Calculated properties

Within r²SCAN+rVV10, the 6-cation-layer rutile (P42/mnm) SnO$_2$(110) slab in vacuum ((2×1) slab cell, clean, 2 Al-for-Sn substitution and 1 V_O per 43 Å² surface unit cell, dopants in the surface cation plane) (remark: not checked against measurements) is found to have a solution energy (taking up corundum and giving off rutile SnO2) of 0.824 eV per Al and a change on doping in the vacuum-level step (face near the dopants minus far face) of 0.05 eV. Within ωB97M-V/C-PCM//B3LYP-D4, F⁻-induced Ta–O bond scission in the Ta$_2$O$_5$ model cluster TaO(OH)$_2$-OTaO(OH)$_2$ in water (no added explicit water, 1 mol L⁻¹ etchant, pathway initiated by coordination of the incoming group at the metal) (remark: this method missed its lab check; includes the metal's uptake of water; the metal may hold too few waters; with so few waters the separated reactants lie too high, so the etchant seems too reactive; forms with a further bridge, which can be much lower, were left out) is found to have a Gibbs energy of the reactant complex relative to the separated reactants (25 °C) of -55.6 kJ/mol, a Gibbs energy of the first transition state relative to the separated reactants (Ta-F forms, 25 °C) of -52.9 kJ/mol, a Gibbs energy of the intermediate relative to the separated reactants (with the bond whole and a new group other than water on the metal, 25 °C) of -138.5 kJ/mol, a Gibbs energy of the second transition state relative to the separated reactants (Ta-O breaks, 25 °C) of -48.0 kJ/mol and a Gibbs energy of the product complex relative to the separated reactants (25 °C) of -34.4 kJ/mol. Within HSE, a defect pair of a fluorine substitutional on oxygen and interstitial fluorine in monoclinic zirconium dioxide (P2$_1$/c, No. 14) (charge -1, spin 1/2, on the O site with 3 Zr at a mean 2.09 Å, about C1 symmetry, nucleus: Zr with 6 O at 2.03 to 2.30 Å and 1 F at 2.34 Å, 3.42 Å from the atom with the most spin) (remark: hardly checked against measurements for such a metal; much of the isotropic part may be the PAW potential's error; the isotropic part is numerically unsure by about 3 MHz; the orbital term is left out, and may be large; the isotropic part lacks core polarization) is found to have an isotropic ⁹¹Zr hyperfine coupling a of 6.57 MHz. A defect pair of a boron-on-nitrogen antisite and a vacant nitrogen site in h-boron nitride (P6$_3$/mmc, No. 194) (at the measured lattice, charge 0, spin 1/2, about Cs symmetry, nucleus: B with 2 N at 1.43 to 1.44 Å and 1 B at 1.58 Å, 1.58 Å from the atom with the most spin) was studied in PBEsol on HSE06 geometries, where its isotropic ¹¹B hyperfine coupling a equals -12.9 MHz, its axial ¹¹B hyperfine coupling b (A∥ = a + 2b) equals 2.31 MHz, its quadrupole coupling eQVzz/h of ¹¹B equals 4.44 MHz and its net spin on the atom (in its Voronoi cell) equals 0.049 electrons.